Computed values

Within HSE06 + transition-state theory with r2SCAN prefactors, hydrogen interstitial defect in amorphous In-Ga-Zn oxide of metal composition In:Ga:Zn = 3:1:1 (168-atom sample no. 5) (remark: a learned potential made the glass; the activation energy is too high, to judge by measurements) is found to have a log10 D (cm²/s) at 100 °C, q = +1 of -17.3, a log10 D (cm²/s) at 200 °C, q = +1 of -13.9 and a log10 D (cm²/s) at 300 °C, q = +1 of -11.7.
A Mn dopant on a Ti site (Mn$_{\mathrm{Ti}}$) in rutile titanium dioxide (P4$_2$/mnm) (charge 0, spin 3/2, about D2h symmetry, nucleus: Mn with 6 O at 1.90 to 1.93 Å, part of the defect and with the most spin) was studied in HSE06 (remark: transition-metal guests' couplings missed their lab check; the orbital term is left out, and may be large), where its lowest-magnitude ⁵⁵Mn principal HFCC A$_{ii}$ equals -122 MHz, its intermediate-magnitude principal value of the ⁵⁵Mn hyperfine tensor equals -131 MHz, its ⁵⁵Mn principal hyperfine coupling constant (largest in magnitude) equals -132 MHz and its contact hyperfine coupling of manganese-55 arising from core spin polarization equals -254 MHz.